{"formula": "Al₂O₃ with an Y₃Pt overlayer", "xc": "r²SCAN", "remark": "a learned potential made the glass; this method failed a lab check: effective work function on HfO₂", "effective work function of the metal on the dielectric [eV]": 3.39}
{"formula": "InF₃(011̄2) with a HfRu(110) overlayer", "xc": "r2SCAN+rVV10 with HSE06 band edges", "remark": "this method failed a lab check: a barrier's change between two metals on one substrate", "Φ_Bn [eV]": 0.0472, "Φ_Bp [eV]": 6.39}
{"formula": "GaN channel with a HfO₁.₂₂N₀.₅₂ dielectric", "xc": "r2SCAN with hybrid band edges", "remark": "a learned potential made the glass", "ΔE_v (barrier for holes) [eV]": 0.183}
{"formula": "CaMg₂N₂(101̄1) covered by CaGe₂O₅(100)", "xc": "r2SCAN+rVV10 with HSE06 band edges", "valence-band offset (CaGe₂O₅ minus CaMg₂N₂) [eV]": -2.72, "conduction-band offset (CaGe₂O₅ minus CaMg₂N₂) [eV]": -1.36}
{"formula": "Pt(100)/BaAl₂Te₄(100)", "xc": "r2SCAN+rVV10", "remark": "this method failed a lab check: work of separation", "work of separation [J m-2]": 2.45}
{"formula": "SrF₂(111)/BaMg₂Sb₂(0001)", "xc": "r2SCAN+rVV10", "work of separation [J m-2]": 0.659, "shortest nearest-neighbour distance across the interface [Å]": 1.97, "dipole potential step across the interface [eV]": -0.722}
{"formula": "Ru(0001)/TiO₂(101) [P4₂/mnm]", "xc": "r2SCAN+rVV10", "shortest nearest-neighbour distance across the interface [Å]": 2.02, "dipole potential step across the interface [eV]": 0.0728}
{"formula": "PbSe(100)/SrSe(100)", "xc": "r2SCAN+rVV10", "work of separation [J m-2]": 0.862, "shortest nearest-neighbour distance across the interface [Å]": 3.08, "dipole potential step across the interface [eV]": 0.955}
{"formula": "SrCuAlSi2S7", "sg": "P31", "case": "(0001) surface", "xc": "r²SCAN", "specific surface energy [J m-2]": 0.42}
{"formula": "In₀.₈₁₂₅Al₀.₁₂₅Ga₀.₀₆₂₅As/In₀.₆₂₅Al₀.₃₇₅As₀.₆₈₇₅Sb₀.₃₁₂₅ heterojunction grown on In₀.₈₇₅Al₀.₁₂₅As(001)", "xc": "HSE06+SOC", "conduction-band offset (In₀.₆₂₅Al₀.₃₇₅As₀.₆₈₇₅Sb₀.₃₁₂₅ minus In₀.₈₁₂₅Al₀.₁₂₅Ga₀.₀₆₂₅As) [eV]": 0.436, "valence-band offset (In₀.₈₁₂₅Al₀.₁₂₅Ga₀.₀₆₂₅As minus In₀.₆₂₅Al₀.₃₇₅As₀.₆₈₇₅Sb₀.₃₁₂₅) [eV]": -0.204, "theoretical band gap E_g of In₀.₈₁₂₅Al₀.₁₂₅Ga₀.₀₆₂₅As [eV]": 0.559, "theoretical band gap E_g of In₀.₆₂₅Al₀.₃₇₅As₀.₆₈₇₅Sb₀.₃₁₂₅ [eV]": 0.791}
{"formula": "Ho(101̄0)/InVO₄(011)", "xc": "r2SCAN+rVV10", "remark": "this method failed a lab check: work of separation", "work of separation [J m-2]": 4.66}
{"formula": "P-3m1 TiSe2(0001) on R-3m CdCl2(0001)", "xc": "r2SCAN+rVV10", "shortest nearest-neighbour distance across the interface [Å]": 3.44, "dipole potential step across the interface [eV]": 0.0879}